* Mg2GeZn2O5 (R3m): MACE-MPA-0 (machine-learned potential) energy of formation -1.9 eV per atom
* SnGeCO (P3m1): LAK (remark: doubtful: it includes the strain energy of another functional's geometry) energy of formation -0.1 eV per atom
* barium zinc fluoride (R-3m): DFT-PBEsol energy of formation -2.9 eV per atom
* Ba2SnTiO6 (Amm2): PW91 (remark: doubtful: it includes the strain energy of another functional's geometry) energy of formation -2.7 eV per atom
* AlCN2 (P63/mmc): optB88-vdW (remark: doubtful: it includes the strain energy of another functional's geometry) energy of formation -0.4 eV per atom
* CdSiN2 (P-6m2): PET-MAD-S 1.6 (machine-learned potential) (remark: doubtful: it includes the strain energy of another functional's geometry) energy of formation 1.0 eV per atom
* K2FeP2O7 (P-421m): PBE+U energy of formation -2.6 eV per atom
* WMoO6 (Pmm2): DFT-PBE energy of formation -2.1 eV per atom